Task: estimate the transition-state theory on r2SCAN+rVV10 result for the reaction Ru(cymene)(chd·H)* + H2 → RuH(cymene)(chd·H)* + H* (with that H on an atom that held the fragment) on product state of O-H* + Ru(cymene)(chd) → O-Ru(cymene)(chd·H)* on amorphous SiO₂ with 4.1 OH per nm² (cell footprint 1.45 nm², gas pressure set to 10 Pa) (remark: not checked against measurements; a by-product's leaving isn't counted; a lower path may exist; a product has no bond to the surface, and might desorb; one patch of a glass that a learned potential made; other bonds change too; the precursor's own reaction is doubtful; the product can fall back, so it assumes a further step that takes 1 s; the slab has a lower form).
Answer: log10 of the net rate per site in s⁻¹, ignoring competing reactions (150 °C) -9.7, log10 of the net rate per site in s⁻¹, ignoring competing reactions (250 °C) -7.3, log10 of the net rate per site in s⁻¹, ignoring competing reactions (350 °C) -6.7 and log10 of the net rate per site in s⁻¹, ignoring competing reactions (450 °C) -7.2

Task: estimate the transition-state theory on rev-vdW-DF2//r2SCAN+rVV10 result for the reaction Hf(NMe2)4 → HfC8H24N4(H)* (in which the surface's O-H bond parts, with what it took from the surface in brackets; Hf(NMe2)4 = tetrakis(dimethylamido)hafnium) at a full inhibitor layer of 1-octanethiol (bound by OctSH + OH* → C8H17S* + H2O; 4.2 per nm²) on non-crystalline HfO₂ with 6.7 surface OH groups per square nanometer (cell footprint 1.19 nm², gas pressure set to 10 Pa) (remark: not checked against measurements; from a constrained structure, not a true saddle; one patch of a glass that a learned potential made; the final products' energy is unknown; with estimated vibrations).
Answer: log10 of the net rate per site in s⁻¹, ignoring competing reactions (150 °C) -48.7, log10 of the net rate per site in s⁻¹, ignoring competing reactions (250 °C) -40.4 and log10 of the net rate per site in s⁻¹, ignoring competing reactions (350 °C) -34.8

Q: What does transition-state theory on optB88-vdW//r2SCAN+rVV10 give for the reaction [C4H9S]* + Si(OH)(OtBu)3 → OH* + [C4H9S]Si(OtBu)3 (Si(OH)(OtBu)3 = tris(tert-butoxy)(hydroxy)silane) at a full inhibitor layer of butanethiol (bound by BuSH → C4H9S* + ½ H2; 5.7 per nm²), less one molecule per cell, on Ru (0001), bare (cell footprint 1.57 nm², gas pressure set to 10 Pa) (remark: not checked against measurements; a surface atom is drawn up, over an unknown barrier; an inhibitor lifts off the surface, over an unknown barrier; from a constrained structure, not a true saddle; the final products' energy is unknown; with estimated vibrations)?
A: The log10 of the net rate per site in s⁻¹, ignoring competing reactions (150 °C) is -71.5, the log10 of the net rate per site in s⁻¹, ignoring competing reactions (250 °C) is -58.3 and the log10 of the net rate per site in s⁻¹, ignoring competing reactions (350 °C) is -49.3.

Task: estimate the transition-state theory on optB88-vdW//r2SCAN+rVV10 result for the reaction NiCp2 → Ni(C5H5)* + C5H5* (NiCp2 = bis(cyclopentadienyl)nickel) at a full inhibitor layer of butanethiol (bound by BuSH → C4H9S* + ½ H2; 5.6 per nm²) on bare TiN(100) (1.78 nm² cell, gas at 10 Pa) (remark: not checked against measurements; from a constrained structure, not a true saddle; the final products' energy is unknown; the inhibitors move aside, over an unknown barrier; the reference layer relaxed to a lower form; with estimated vibrations).
Answer: log10 of the net rate per site in s⁻¹, ignoring competing reactions (150 °C) -74.0, log10 of the net rate per site in s⁻¹, ignoring competing reactions (250 °C) -59.8 and log10 of the net rate per site in s⁻¹, ignoring competing reactions (350 °C) -50.1

Task: estimate the transition-state theory on optB88-vdW//r2SCAN+rVV10 result for the reaction C4H11O3Si* + H2 → Si(nBu)(OH)3 + H* at a full inhibitor layer of butyltrihydroxysilane (bound by Si(nBu)(OH)3 → SiC4H11O3* + ½ H2; 5.4 per nm²) on Cu (111), bare (cell footprint 1.48 nm², gas pressure set to 10 Pa) (remark: r2SCAN+rVV10 missed its lab check on layers' densities and losses; may be too slow, as its settled product isn't used; other bonds change too; the reference surface relaxed to a lower form; the saddle may be that of another motion; the top comes before the co-reactant splits).
Answer: log10 of the net rate per site in s⁻¹, ignoring competing reactions (150 °C) -13.3, log10 of the net rate per site in s⁻¹, ignoring competing reactions (250 °C) -10.2, log10 of the net rate per site in s⁻¹, ignoring competing reactions (350 °C) -8.1 and log10 of the net rate per site in s⁻¹, ignoring competing reactions (450 °C) -6.6

Q: What does transition-state theory on rev-vdW-DF2//r2SCAN+rVV10 give for the reaction [C4H9S]* + Si(OH)(OtBu)3 → OH* + [C4H9S]Si(OtBu)3 (Si(OH)(OtBu)3 = tris(tert-butoxy)(hydroxy)silane) at a full inhibitor layer of butanethiol (bound by BuSH → C4H9S* + ½ H2; 6.1 per nm²) on bare W(110) (1.48 nm² cell, gas at 10 Pa) (remark: not checked against measurements; a surface atom is drawn up, over an unknown barrier; an inhibitor lifts off the surface, over an unknown barrier; from a constrained structure, not a true saddle; the final products' energy is unknown; with estimated vibrations)?
A: The log10 of the net rate per site in s⁻¹, ignoring competing reactions (150 °C) is -141.8, the log10 of the net rate per site in s⁻¹, ignoring competing reactions (250 °C) is -115.6 and the log10 of the net rate per site in s⁻¹, ignoring competing reactions (350 °C) is -97.7.